Calculated properties

| Crystal | Space group | System | Functional | Result |
|---|---|---|---|---|
| CsLiCdO2 | No. 12 | neutral vacancy on the Cd sublattice (V_Cd), 30-atom cell, μi = μi(pure element) | SevenNet-0 (machine-learned potential) | E_form 2.7 eV |
| BaCdAsF | No. 129 | (100)-oriented surface, 10.9 Å thick film | PET-MAD-S 1.6 (machine-learned potential) | surface energy 0.7 J m-2 |